Q: What does rev-vdW-DF2 give for H atom adsorbed on Ir(111) at a B precoverage of 23.3 nm⁻² (periodic surface cell of 1.03 square nanometres) (remark: the search may have missed a lower arrangement of the layer)?
A: The shortest adsorbate-to-substrate H–B bond distance is 1.20 Å.

Q: What does rev-vdW-DF2 give for H atom adsorbed on Rh(111) at a B precoverage of 23.5 nm⁻² (periodic surface cell of 1.57 square nanometres) (remark: the layer has a lower arrangement that the search missed; the search may have missed a lower arrangement of the layer)?
A: The shortest adsorbate-to-substrate H–B bond distance is 1.20 Å.